Computed values

(Be, Zr)-codoped w-AlN with Be on 8.33% and Zr on 8.33% of cation sites, unstressed, disorder represented by a single Al40Be4Zr4N48 quasirandom cell / r2SCAN+rVV10 (remark: this method missed its lab check) / ε∞ (E ⊥ c) 4.62 / ε∞ (E ∥ c) 4.88